Calculated properties

A surface W atom (bonded to 10 W, and to O of the adsorbate; level with the adsorbate-free surface's top heavy atom; one of 2 alike) beside the adsorbed product of the step OH* → O* + H* (earlier: OH is adsorbed alone) on clean W(110) surface (0.88 nm⁻² coverage) was studied in PBEsol ΔSCF on r²SCAN+rVV10 geometries (remark: its lab check passed, but had no case like this; the product may have lower forms), where its binding energy of the W 4f7/2 photoemission line (zero at the Fermi level, calibrated using one measured line) equals 31.31 eV and its W 4f7/2 binding energy shift relative to the substrate peak equals -0.08 eV.